Ti2VCN2 in C2/m, no. 12, -0.5% biaxial strain in the (100) plane / CHGNet 0.3.0 (machine-learned potential) / atomic volume 9 A^3/atom
CGe2Si5 in R3m, no. 160 / PBE / atomic volume 19 A^3/atom
AlB5As6 in Pm, no. 6, +2% biaxial strain in the (100) plane / GFN1-xTB (tight binding) / atomic volume 15 A^3/atom
InGa2Sb2As in P3m1, no. 156 / MACE-MPA-0 (machine-learned potential) / atomic volume 30 A^3/atom